{"formula": "Co adatom on I-covered Co(0001) (θ = 0.25 ML)", "xc": "RPBE", "remark": "the added element's arrangement is assumed", "adatom–Co bond length (shortest) at the lowest-barrier diffusion transition state [Å]": 2.21, "adatom height at the transition state of the easiest hop, relative to the clean surface's outermost atom [Å]": -0.27, "q_Bader(TS), lowest-barrier hop [e]": 0.42, "Hirshfeld spin moment (absolute value) of the diffusing adatom at the top of the lowest hopping barrier [Bohr magnetons]": 1.84}